Simulation summary

An In atom (bonded to 5 O at 2.07 to 2.24 Å) in underdense amorphous InGaZnO<sub>4</sub> of density 5.53 g/cm³ (sample 7, generated by quenching, no defect introduced) was studied in LAK on r2SCAN geometries (remark: such values missed their lab check, which had only other elements; a learned potential made the glass), where its quadrupole coupling C_Q of ¹¹⁵In equals 285 MHz.